Calculated properties

[DFT-PBE] Ba2BiTaO6 (P4/mmm, #123): volume = 16 Å^3/atom
[DFT-PBE] ordered Ba0.5Sr0.5ZrO3 (Amm2, #38), +1.12% shear, axes [100] and [010]: average electron effective mass = 0.56 m_e
[DFT-PBEsol] Ti3Fe3Sn2 (P-6m2, #187): mass density = 7.397 g/cm³, average nearest-neighbor distance = 2.620 angstrom, lattice parameter along the a axis = 5.673 angstrom, unit cell dimension c = 4.418 angstrom, average of the 12 shortest interatomic distances from the Ti site = 2.773 angstrom
[DFT-PBE] Ge5C3 (Cm, #8): calculated band gap = 0.0 eV
[DFT-PBEsol] ordered Ta1.5Nb0.5O5 (Pm, #6), +3% (100) biaxial strain: lattice parameter along the a axis = 3.763 angstrom, b = 3.977 angstrom, unit cell dimension c = 13.41 angstrom, mass density = 6.585 g/cm³, average nearest-neighbor distance = 1.953 angstrom, smallest first-neighbour distance of niobium = 1.907 angstrom
[PBE0] Li3Bi (P63/mmc), -0.8% uniaxial strain along [0001]: calculated band gap = 1.5 eV; vs experimental value: unstrained Li3Bi (Fm-3m): band gap = 0.7 eV (thermal gap)
[PET-OMAD-S (machine-learned potential)] Sn5Sb (Cm, #8), +3.38% shear, axes [010] and [100]: energy difference ΔE with respect to the unstrained lattice = 1.402 meV atom⁻¹, shear stress τ = 0.506 GPa
[PET-MAD-S 1.6 (machine-learned potential)] Cu3Ni (I4/mmm, #139), +2% [100] uniaxial strain, lateral dimensions fixed: energy difference ΔE with respect to the unstrained lattice = 2.771 meV atom⁻¹, longitudinal stress in uniaxial tension (+) or compression (−) = 3.909 GPa